Simulation summary

Formula  Symmetry  System  Functional  Remark  Result
Al2SSe2  Cc  +2% biaxial strain in the (010) plane  r2SCAN+D3(BJ)  -  wavenumber of the lowest-lying optical phonon at the Brillouin zone centre (negative if imaginary) 72.93 cm⁻¹; average electronic part of the relative permittivity 4.995; static refractive index n(0) averaged over directions 2.235
AgSn2Te3 (silver tin telluride)  Immm  +3% uniaxial strain along [010]  LDA  -  wavenumber of the lowest-lying optical phonon at the Brillouin zone centre (negative if imaginary) -35.65 cm⁻¹
RuSi2  I4/mcm  -  r2SCAN  -  wavenumber of the lowest-lying optical phonon at the Brillouin zone centre (negative if imaginary) 59.09 cm⁻¹
TiGaB (titanium gallium boride)  P-6m2  +1% biaxial strain in the (0001) plane  HSE06  -  wavenumber of the lowest-lying optical phonon at the Brillouin zone centre (negative if imaginary) 61.15 cm⁻¹
LiHfRhSi (lithium hafnium rhodium silicide)  F-43m  -  LDA  -  wavenumber of the lowest-lying optical phonon at the Brillouin zone centre (negative if imaginary) 200.8 cm⁻¹
Mo3SSe3Te2  P3m1  on the lattice of Zr3SSe3Te2  r2SCAN+rVV10  -  wavenumber of the lowest-lying optical phonon at the Brillouin zone centre (negative if imaginary) 10.83 cm⁻¹
Ba3SrNb2O9 (barium strontium niobium oxide)  P-3m1  -3% biaxial strain in the (10-10) plane  HSE06  -  wavenumber of the lowest-lying optical phonon at the Brillouin zone centre (negative if imaginary) -113.8 cm⁻¹
BaEu3Zn2 intermetallic  P4mm  -  PBEsol  -  wavenumber of the lowest-lying optical phonon at the Brillouin zone centre (negative if imaginary) 36.18 cm⁻¹
K2RuBr6 (potassium ruthenium bromide)  Fm-3m  -  r2SCAN  doubtful: the run may have ended in a false, metastable or unconverged electronic or spin state  wavenumber of the lowest-lying optical phonon at the Brillouin zone centre (negative if imaginary) -115.9 cm⁻¹
Ca2WS5 (calcium tungsten sulfide)  C2  -  r2SCAN  -  wavenumber of the lowest-lying optical phonon at the Brillouin zone centre (negative if imaginary) 63.89 cm⁻¹
ordered AlP0.8Sb0.2  R3m  +0.5% biaxial strain in the (0001) plane  r2SCAN  -  wavenumber of the lowest-lying optical phonon at the Brillouin zone centre (negative if imaginary) 53.73 cm⁻¹; κl,avg (300 K) 36.07 W/(m·K); 300 K lattice thermal conductivity (LTC) transverse to the c axis 47.95 W/(m·K); Tr(κL)/3 at 300 K with zero isotopic mass variance 36.38 W/(m·K)
NiAs-type magnesium telluride  -  +1.5% biaxial strain in the (0001) plane  r2SCAN+D3(BJ)-ATM  -  wavenumber of the lowest-lying optical phonon at the Brillouin zone centre (negative if imaginary) 93.98 cm⁻¹; average electronic part of the relative permittivity 7.608; static refractive index n(0) averaged over directions 2.758; ne − no -0.004